Computed values

| Compound | Space group | Method | E<sub>form</sub> [eV/atom] |
|---|---|---|---|
| Ba<sub>2</sub>Ti<sub>2</sub>NF<sub>9</sub> | P2/c, No. 13 | r2SCANh | -3.75 |
| Mg-Cu-Sn compound MgCuSn | P-6m2, No. 187 | r2SCAN+rVV10 | -0.09 |
| Li<sub>3</sub>Ni<sub>7</sub>TiO<sub>11</sub> (lithium nickel titanium oxide) | P1, No. 1 | r2SCAN | -1.68 |
| Bi<sub>2</sub>Te (bismuth telluride) | P-3m1, No. 164 | r2SCAN+D4 | -0.08 |